Computed values

Calculations on terbium on the sodium site (Tb_Na) in NASICON NaSn2(PO4)3 [R-3c] with HSE06 (remark: further charges may be stable; 4f levels left out) yield a (2+/0) CTL above the VBM of 3.11 eV and a (2+/0) CTL below the CBM of 2.25 eV.
Calculations on fluorine on the selenium site (F_Se) in YSbSe3 [P2_1/m] (on the 2e position, fractional coordinates 0.1, 0.25, 0.66) with r2SCAN+rVV10 with HSE06 band edges yield a (+/0) CTL above the VBM of 0.79 eV and a donor ionization energy (+/0) of 0.54 eV.
With HSE06, we obtain for praseodymium on the cerium site (Pr_Ce) in stetindite (CeSiO4) (remark: further charges may be stable; 4f levels left out) a (+/0) CTL above the VBM of 0.30 eV, a donor ionization energy (+/0) of 2.88 eV, an acceptor ionization energy (0/-) of 0.30 eV and a (0/-) CTL below the CBM of 2.87 eV.
With HSE06, we obtain for fluorine on the oxygen site (F_O) in β-ZnC2O4 (on the 4e position, fractional coordinates 0.2, 0.2, 0.82) (remark: further charges may be stable) a (+/0) CTL above the VBM of 3.32 eV, a donor ionization energy (+/0) of 1.86 eV, an acceptor ionization energy (0/-) of 4.30 eV and a (0/-) CTL below the CBM of 0.88 eV.
With r2SCAN+rVV10 with HSE06 band edges, we obtain for a tin vacancy (V_Sn) in Cd2SnSiAs4 [I-4] (remark: further charges may be stable) a (2+/0) CTL above the VBM of 0.29 eV and a (2+/0) CTL below the CBM of 0.62 eV.
With DD-RSH-CAM, we obtain for In on Cu's site in SrCuInS3 [P21/m] a (2+/0) CTL above the VBM of 1.65 eV, a (2+/0) CTL below the CBM of 0.68 eV, a (0/2-) CTL above the VBM of 2.22 eV and a (0/2-) CTL below the CBM of 0.11 eV.
Calculations on In on Cd's site in MgCdO2 [R-3m] with DD-RSH-CAM yield a (+/0) CTL above the VBM of 4.02 eV and a donor ionization energy (+/0) of 0.02 eV.
With r2SCAN with HSE06 band edges, we obtain for interstitial In in In2MoO6 [P42/mnm] (remark: further charges may be stable) a (3+/2+) CTL above the VBM of 2.00 eV and a (3+/2+) CTL below the CBM of 0.32 eV.
With r2SCAN with HSE06 band edges, we obtain for fluorine on the selenium site (F_Se) in Ag3AuSe2 [I4_132] a (+/-) CTL above the VBM of 0.77 eV and a (+/-) CTL below the CBM of 0.12 eV.
Calculations on nitrogen at a substitutional site (N_C) in cubic diamond (C) with r2SCAN yield a (+/0) CTL above the VBM of 2.80 eV and an acceptor ionization energy (0/-) of 4.04 eV. In experiments on C (diamond, Fd-3m), the defect level below the conduction band is 1.7 eV (for N, donor).
With r2SCAN+rVV10 with HSE06 band edges, we obtain for an aluminum vacancy (V_Al) in AgMg2AlSe4 [I-42m] (remark: further charges may be stable) a (2-/3-) CTL above the VBM of 2.40 eV and a (2-/3-) CTL below the CBM of 0.51 eV.
With DD-RSH-CAM, we obtain for a selenium vacancy (V_Se) in AgZnInSe3 [Cm] (2a (0.5, 0, 0.27)) (remark: further charges may be stable) a (2+/0) CTL above the VBM of 0.35 eV and a (2+/0) CTL below the CBM of 0.99 eV.